First-principles data

- IrSbSe (Pmn21, no. 31): PBE with spin-orbit coupling band gap with spin-orbit coupling in PBE 0.08 eV